First-principles data

Compound & Space group & System & Functional & Average DOS within approximately ±0.2 eV of the Fermi level [states/eV per atom] \\
\hline
CdPt5Sb & P4/mmm & - & TM & 0.418 \\
orthorhombic Ti$_{3}$InN & Pmmm, no. 47 & lattice parameters set to Zr$_{3}$InN values & SCAN & 0.796 \\